Calculated properties

rhombohedral F<sub>48</sub>GaTi<sub>7</sub>Zn<sub>8</sub> (R-3, rhombohedral) by r2SCAN0 (remark: the magnetic order is undecided) => net magnetic moment μ 0.0 μB per atom
Ag2Ga2Se3S (C2) by HSE => calculated lowest direct bandgap 1.76 eV
Y2MgIr2 (Immm) by r²SCAN => average vacancy-set energy 1.98 eV
tetragonal In<sub>3</sub>Ti<sub>4</sub>Zn (P4/mmm, tetragonal) by r²SCAN => formation energy from the elements -0.3 eV per atom
tetragonal Ni<sub>13</sub>Zn<sub>3</sub> (I4/mmm, tetragonal) by r²SCAN => formation energy from the elements -0.1 eV per atom
hexagonal InS (P6<sub>3</sub>/mmc, hexagonal) by vdW-DF3-opt2 => ρ 4.60 g/cm^3, E<sub>compound</sub> − E<sub>competing</sub> phases 20 meV per atom [lab value: InS (Pnnm): density = 5.18 g/cm³]
hexagonal In<sub>2</sub>SeTe (P-6m2, hexagonal) by the study of doping limits (r2SCAN+rVV10, against HSE06's band edges) => p-type doping limit above the VBM -0.55 eV
tetragonal CsHS (I4/m, tetragonal) by r2SCAN+rVV10 => self-trapped hole (STH) level above E<sub>v</sub> 1.02 eV, self-trapped hole (STH) binding energy 0.31 eV
orthorhombic BeP<sub>2</sub>Zr<sub>3</sub> (Pnma, orthorhombic), (201) facet by r2SCAN+rVV10 => surface formation energy 2.2 J m⁻²
rhombohedral Al<sub>7</sub>In<sub>6</sub> (R-3m, rhombohedral) by r²SCAN => formation energy from the elements 0.1 eV per atom
orthorhombic Mg<sub>16</sub>PS<sub>15</sub> (Fmm2, orthorhombic) by r2SCANh => ρ 2.05 g/cm^3, E<sub>compound</sub> − E<sub>competing</sub> phases 86 meV per atom
ZrTi2O6 (P1) by HSE06 with spin-orbit coupling => calculated band gap 4.4 eV
rhombohedral GdO<sub>2</sub>Sc (R-3m, rhombohedral), U: 5, valence: 3 by r2SCAN+U, with Gd³⁺ and U = 5 eV => r2SCAN+U energy of the highest occupied 4f state -8.2 eV, position of the lowest unoccupied 4f level (r2SCAN+U) 3.7 eV
tetragonal SnTa<sub>2</sub>W (P4<sub>2</sub>/mmc, tetragonal), (001) facet by r²SCAN => surface formation energy 2.5 J m⁻²
cubic HfMoNb<sub>2</sub> (F-43m, cubic), (110) facet by r²SCAN => surface formation energy 2.1 J m⁻²
Pb2SeS (R-3m) by r2SCAN+rVV10 => bulk modulus 57 GPa
monoclinic GeO<sub>6</sub>Si<sub>2</sub> (C2, monoclinic) by r²SCAN => high-frequency dielectric constant ε<sub>∞</sub> (r2SCAN) 2.54
Nb4Ni2C (Fd-3m) by r²SCAN => G 97 GPa, E-modulus 254 GPa
BiRuO5 (P1) by r²SCAN => volume per atom 17 Å³ per atom
BaZrTeO6 (P-31c) by r²SCAN => formation energy from the elements -2.5 eV per atom
S4N2 (P42nm), C on N's site by r2SCAN+rVV10, against HSE06's band edges => distance of the deepest charge transition level from the closer band edge 0.63 eV, donor energy level below the bottom of the conduction band 2.04 eV, dopant acceptor ionization energy E<sub>A</sub> − E<sub>V</sub> 1.48 eV
orthorhombic BaCuDyTe<sub>3</sub> (Cmcm, orthorhombic), (001) facet by r²SCAN => surface formation energy 0.5 J m⁻²
Pt2S3 (R-3m) by r2SCAN+rVV10 => volume per atom 18 Å³ per atom
rhombohedral O<sub>6</sub>Pd<sub>3</sub>PtRb<sub>2</sub> (R-3m, rhombohedral), (0001) facet by r²SCAN => valence band maximum below the vacuum level 0.7 eV
Ta2W2O11 (R-3m) by r²SCAN => high-frequency dielectric constant ε<sub>∞</sub> (r2SCAN) 4.02
monoclinic B<sub>2</sub>Ba<sub>2</sub>ClO<sub>6</sub>Y (P2<sub>1</sub>/m, monoclinic) by r²SCAN => formation energy from the elements -3.2 eV per atom
β-NaFeO2-type CdGeN<sub>2</sub> by HSE => calculated lowest direct bandgap 2.24 eV
GeSiO4 (P3121) by r²SCAN => ρ 3.50 g/cm^3, E<sub>compound</sub> − E<sub>competing</sub> phases 41 meV per atom, E<sub>coh</sub> 5.70 eV per atom
hexagonal AsMnRu (P-62m, hexagonal) by r²SCAN => formation energy from the elements -0.4 eV per atom
ZrO2 (Pca21), interstitial Be by the study of a defect (r2SCAN, against HSE06's band edges) => defect formation energy (DFE) with E<sub>F</sub> at the center of the band gap, under defect-favoring growth conditions -0.29 eV, interstitial formation energy at mid-gap (elemental reference) -0.88 eV
tetragonal AlIn<sub>2</sub>Sb<sub>3</sub> (I-4m2, tetragonal) by HSE => calculated band gap 0.9 eV
cubic Hg<sub>3</sub>MgS<sub>4</sub> (P-43m, cubic) by r²SCAN => volume per atom 25 Å³ per atom